DFT results

| formula | symmetry | case | theory | remark | highest zone-center phonon frequency [cm⁻¹] |
|---|---|---|---|---|---|
| yttrium chromite | R$\bar{3}$c | - | PBEsol | not the ground state; without LO-TO splitting | 704 |
| Sr$_2$AuSi | Amm2 | - | PBEsol | without LO-TO splitting | 281 |
| Cu$_2$VTeS$_3$ | Cm | (001) biaxial strain, ε$_∥$ = +1.5%, ε$_⊥$ = 0 | r²SCAN+D3(BJ) | without LO-TO splitting | 471 |
| Sc3Te2Se | P-3m1 | -4.5% uniaxial strain along [0001], other dimensions held | r²SCAN | without LO-TO splitting | 249 |